amorphous InGaZnO4 (cooled at 3 K/ps), O atom (bonded to 1 In, 1 Ga and 1 Zn; 2.56 Å from the defect) at an O vacancy holding one H (charge -1; as H on metal; the missing O was bonded to 2 In, 1 Ga and 1 Zn; nearest metals Zn at 1.7 Å, Ga at 1.7 Å, In at 2.0 Å, In at 2.3 Å and Zn at 3.2 Å); r²SCAN (remark: not checked against measurements; a learned potential made the glass; it may ionize in a larger cell; metals trap two of the electrons, and in HSE06 such forms are almost never as stable as charge +1; without the cell's charged background, about 0.2 eV higher per unit of positive charge; with the core hole its sign may differ); initial-state ΔBE(O 1s) vs. the O mean in the defect-free film: -0.49 eV; change in the atom's initial-state O 1s binding energy on introducing the defect: -0.27 eV